compound, theory, remark, result
NaTl-type LiGa(111) on an antifluorite Na2Te(111) substrate, r2SCAN+rVV10, this method failed a lab check: work of separation, work of separation 0.510 J/m²
Cmcm NbB(001) on P-3c1 Mg4Ta2O9(0001), r2SCAN+rVV10, this method failed a lab check: work of separation, work of separation 1.68 J/m²
"Pm-3m TiRu(110) on Fm-3m Cu(110), fit 2", r2SCAN+rVV10, -, work of separation 3.87 J/m²; shortest distance across 2.50 Å; contact potential 0.0382 eV
tetragonal Cu2CdSiTe4(103) on a hexagonal GaN(10-10) substrate, r2SCAN+rVV10, -, work of separation 1.15 J/m²; shortest distance across 1.74 Å; interface dipole -0.0461 eV
P21/m ZrSe3(101) on P63/m Si3N4(10-10), r2SCAN+rVV10, -, work of separation 0.707 J/m²; shortest distance across 2.30 Å; interface dipole -0.824 eV
Pm-3m ZrRu(100) on Fd-3m Bi2Ir2O7(100), r2SCAN+rVV10, -, work of separation 5.87 J/m²; shortest distance across 2.01 Å; contact potential -0.137 eV
hexagonal Zr(0001) on a monoclinic Al2O3(100) substrate, r2SCAN+rVV10, this method failed a lab check: work of separation, work of separation 1.31 J/m²
"bcc Na(110) on a rutile RuO2(100) substrate, lattice match 2", r2SCAN+rVV10, -, work of separation 2.00 J/m²; shortest distance across 2.20 Å; contact potential -2.89 eV
orthorhombic AlInN2(010) [wurtzite (10-10)] on a monoclinic InTaO4(010) substrate, r2SCAN+rVV10, -, work of separation 2.34 J/m²; shortest distance across 2.14 Å; interface dipole -0.0114 eV
bcc W(110) on a cubic AlAs(110) substrate, r2SCAN+rVV10, this method failed a lab check: work of separation, work of separation 2.89 J/m²
orthorhombic Ti3B4(001) on a hexagonal SrPd5(11-21) substrate, r2SCAN+rVV10, -, work of separation 3.80 J/m²; shortest distance across 2.31 Å; contact potential -0.169 eV
cubic SrTiO3(110) on an α-CdP2(100) substrate, r2SCAN+rVV10, -, work of separation 0.823 J/m²; shortest distance across 2.22 Å; interface dipole -0.373 eV